We ran r²SCAN on the (010) surface plane of ordered Sn0.25Ge0.25Si0.5 (Pna21) and found that its surface energy is 1.03 J/m².
We ran r²SCAN on the (301) surface plane of zinc antimonide ZnSb2 (Pna21) (remark: may be polar) and found that its surface energy is 0.46 J/m².
We ran r²SCAN on the (31-3) surface plane of silver copper scandium selenide AgCu2Sc3Se6 (C2/m) and found that its surface energy is 0.39 J/m².
We ran r²SCAN on the (110) surface plane of ScPb3 intermetallic (Pm-3m) and found that its surface energy is 0.35 J/m².
When the (311) surface plane of zinc molybdenum oxide ZnMo2O4 (Fd-3m) is calculated with r2SCAN+U, the surface energy is 1.74 J/m².
We ran r2SCAN+rVV10 on the (01-18) surface plane of AgGe2SbTe4 (R3m) and found that its surface energy is 0.41 J/m².
We ran r²SCAN on the (211) surface plane of cesium magnesium bromide (CsMgBr3) (Pm-3m) (alternative termination) (remark: may be polar) and found that its surface energy is 0.52 J/m².
We ran r²SCAN on the (111) surface of Li2O (Fm-3m) and found that its surface energy is 0.66 J/m².
We ran r²SCAN on the (111) surface plane of hafnium tungsten rhenium nitride HfWRe2N6 (Amm2) and found that its surface energy is 2.44 J/m².
When the (131) surface of YPdSi2 (Cmcm) is calculated with r2SCAN+rVV10, the surface energy is 1.45 J/m².
When the (11-23) surface of LiPd2Be15 (P3m1) is calculated with r²SCAN, the surface energy is 2.18 J/m².
When the (110) surface of Bi2Mn2O7 (Fd-3m) is calculated with r2SCAN+U (remark: may be polar), the surface energy is 0.74 J/m².
We ran r2SCAN+rVV10 on the (110) surface plane of ordered KIn0.5Ga0.5Sn2 (Cc) (remark: may be polar) and found that its surface energy is 0.63 J/m².
We ran r²SCAN on the (0001) surface plane of Ga9AuPt8Ta8Hf (P31m) (remark: may be polar) and found that its surface energy is 1.87 J/m².
When the (132) surface of V2MnFe6Al3 (Immm) is calculated with r²SCAN, the surface energy is 2.54 J/m².
We ran r²SCAN on the (100) surface plane of thallium lead indium selenide TlPb2InSe4 (Cmmm) and found that its surface energy is 0.28 J/m².
We ran r²SCAN on the (001) surface plane of chromium aluminum silicide Cr2AlSi3 (P4mm) and found that its surface energy is 1.90 J/m².
When the (130) surface plane of Hg2MgRbCsTe4 (Ima2) is calculated with r2SCAN+rVV10 (remark: perhaps lowered by a distortion), the surface energy is 0.25 J/m².
When the (001) surface of CaSn4Te5 (P4/mmm) is calculated with r2SCAN+rVV10, the surface energy is 0.34 J/m².
When the (111) surface plane of zirconium platinum germanide ZrPtGe (F-43m) is calculated with r²SCAN, the surface energy is 1.80 J/m².
When the (311) surface plane of yttrium aluminum oxide Y6Al2O (Fm-3m) is calculated with GGA-PBEsol, the surface energy is 1.30 J/m².
When the (110) surface of BeGeP2 (Pna21) is calculated with r²SCAN, the surface energy is 1.00 J/m².
When the (120) surface plane of iron chromium oxide FeCrO3 (Pna21) is calculated with r2SCAN+U, the surface energy is 1.65 J/m².
When the (116) surface plane of barium lanthanum telluride Ba3La2Te10 (I4/mmm) is calculated with r2SCAN+rVV10, the surface energy is 0.48 J/m².
When the (321) surface plane of iridium indium germanide Ir3In3Ge4 (Im-3m) is calculated with r²SCAN, the surface energy is 1.15 J/m².
We ran r²SCAN on the (100) surface plane of ordered Hf1.25Zr1.75N4 (Amm2) (remark: may be polar) and found that its surface energy is 1.80 J/m².
When the (101) surface of SO2Cl2 (Fdd2) is calculated with r2SCAN+rVV10 (remark: may be polar), the surface energy is 0.19 J/m².
When the (110) surface plane of CsRuC3N3 (Fm-3m) is calculated with r2SCAN+rVV10, the surface energy is 1.09 J/m².
We ran r²SCAN on the (100) surface plane of RuPtAl2 intermetallic (P21) and found that its surface energy is 1.89 J/m².
When the (10-12) surface of BaCaAu4 (P6/mmm) is calculated with r²SCAN, the surface energy is 0.61 J/m².
We ran r2SCAN+rVV10 on the (103) surface plane of tin antimonide Sn2Sb (I41/amd) (remark: perhaps lowered by a distortion) and found that its surface energy is 0.53 J/m².
When the (110) surface plane of Sn2Ag3Ge3P6 (I-43m) is calculated with r2SCAN+rVV10, the surface energy is 1.04 J/m².